First-principles data

crystal	space group	system	functional	remark	result
erbium pyrogermanate (Er2Ge2O7)	-	vacancy on the O sublattice (V_O), 8b (0.03 0.08 0.87), allowed μi giving the lowest defect E_form	r²SCAN with HSE06 band edges	further charges may be stable	formation energy with Fermi level at valence band top (charge +2) -4.56 eV; formation energy with Fermi level at valence band top (charge +1) -1.54 eV; formation energy with Fermi level at valence band top (charge 0) 0.96 eV
RbYbS2	R-3m	(10-11)-oriented surface, half a layer of S termination above half a layer of Yb, half a layer of S and Rb	r²SCAN+rVV10	-	outer atoms move out from slab middle (S) -0.04 Å
YRh3Si2	Imma	(101) surface, ending in half a plane of Rh over 2 Si	r²SCAN	-	outer atoms move out from slab middle (Rh) -0.32 Å
InGaZnO4	P2/m	Mg–W defect pair (Mg_Zn–W_In), ordered alloy phase	PBE0	Mg_Zn–W_In(+3) may not be converged; W_In(+3) may not be converged	binding energy (positive if they attract) (Mg_Zn(0) + W_In(+3) → Mg_Zn–W_In(+3)) 0.04 eV